Computed values

crystal  symmetry  method  enthalpy of formation [eV atom⁻¹]
Rb2AuF  Cmcm  DFT (r2SCAN)  -1.5
C5Sn3  R3m  DFT-PBEsol  1.3